{"compound": "α-cristobalite SiO₂(101) with a single-silanol density of 4.9 nm⁻²", "system": "band of the Si-O stretch of OH bonded to Mg and Si (3 modes per cell) at the reacting site after the step Mg-O-H* + HfCl4 → Mg-O-HfCl3* + HCl (earlier: MgCp2 binds at O-H and loses Cp as CpH, then H2O replaces the grafted group's Cp with OH, releasing CpH), 1.6 nm² per periodic cell", "method": "PBEsol", "remark": "not checked against measurements; the product may have lower forms; rough, from few k-points", "IIR per cell (in-plane, x + y) [km/mol]": 140}
{"compound": "hydroxyl-terminated α-Al₂O₃(0001) (15.3 μ-OH/nm²)", "system": "band of the bend of CH bonded to two C and Ru (mixed with the C-C stretch of CH bonded to two C and Ru; the 2nd highest in wavenumber of 5 such; 2 modes per cell) at the reacting site after the step O-H* + Ru(EtCp)2 → O-Ru(EtCp)* + EtCpH, 1.4 nm² per periodic cell", "method": "PBEsol", "remark": "not checked against measurements; the product may have lower forms; rough, from few k-points", "IIR per cell (in-plane, x + y) [km/mol]": 4.4}
{"compound": "β-Si3N4(0001) with 6.0 OH and 6.0 NH per nm²", "system": "band of the rock of CH3 bonded to N (the 3rd highest in wavenumber of 3 such; 6 modes per cell) at the reacting site after the step O-H* + Hf(NMe2)4 → O-Hf(NMe2)3* + HNMe2, 1.5 nm² cell", "method": "rev-vdW-DF2", "remark": "not checked against measurements; the product may have lower forms", "IIR per cell (E ⊥ surface) [km/mol]": 7.1}
{"compound": "a-HfO₂ (6.7 OH/nm²)", "system": "band of the bend of OH bonded to two Hf (the 3rd highest in wavenumber of 7 such; one mode per cell) at the reacting site after the step O-HfCl3* + H2O → O-HfCl2(OH)* + HCl (earlier: HfCl4 binds at O-H and loses Cl as HCl), 1.2 nm² per periodic cell", "method": "PBEsol", "remark": "not checked against measurements; one small patch, and a learned potential made the glass; the product may have lower forms; rough, from few k-points", "IIR per cell (in-plane, x + y) [km/mol]": 190}
{"compound": "(110)-oriented silicon with hydrogen surface termination outside the reaction site", "system": "band of the umbrella of CH3 bonded to Ge (one mode per cell) at the reacting site before the step CH3* + H* → CH4(g) (at two bonded surface atoms (Ge-CH3 and Ge-H)), 1.3 nm² per periodic cell", "method": "rev-vdW-DF2", "remark": "not checked against measurements", "IIR per cell (E ⊥ surface) [km/mol]": 1.3}
{"compound": "a-InGaZnO₄ (6.9 OH/nm²)", "system": "band of the torsion of OH bonded to Ga (one mode per cell) at the reacting site before the step O-H* + SiH3(NiPr2) → O-SiH3* + HNiPr2, 1.2 nm² per periodic cell", "method": "PBEsol", "remark": "not checked against measurements; one small patch, and a learned potential made the glass; rough, from few k-points", "IIR per cell (in-plane, x + y) [km/mol]": 26}
{"compound": "bare molybdenum (110) substrate", "system": "band of the C-C stretch of CH bonded to two C and Mo (mixed with the bend of CH bonded to two C and two Mo; the 3rd highest in wavenumber of 3 such; one mode per cell) at the reacting site after the step C5H5* → C5H4* + H* (earlier: Cp is adsorbed alone), 1.1 nm² per periodic cell", "method": "rev-vdW-DF2", "remark": "not checked against measurements; the product may have lower forms", "IIR per cell (E ⊥ surface) [km/mol]": 3.6}